Task: estimate the ωB97X-D3(BJ) result for the transition state of the gas-phase protolysis Ru(CH3)Cp(CO)2 + CH3OH → Ru(CH3O)(CH3)(CO)2 + CpH (along the singlet reaction coordinate).
Answer: H···C separation in the nascent bond 1.25 angstrom and Mayer bond order of the incipient H···C bond 0.65